First-principles data

Q: What does PBEsol on HSE06 geometries give for the (B_{Si} + Hᵢ) complex in zircon-type hafnium(IV) silicate (charge +1, spin 1/2, about C1 symmetry, nucleus: Hf with 8 O at 2.05 to 2.33 Å, 2.33 Å from the atom with the most spin) (remark: the isotropic part lacks core polarization)?
A: The isotropic ¹⁷⁷Hf hyperfine coupling a is -7.90 MHz and the axial ¹⁷⁷Hf hyperfine coupling b (A∥ = a + 2b) is -0.43 MHz.